| compound | space group | method | frequency of the most intense IR-active phonon [1/cm] | intensity of the strongest IR band [km/mol] | total IR intensity [km/mol] | highest polar longitudinal optical phonon frequency [1/cm] |
|---|---|---|---|---|---|---|
| Y2MgHfO6 | No. 14 | DFT (r2SCAN) | 420 | 896 | 8769 | 687 |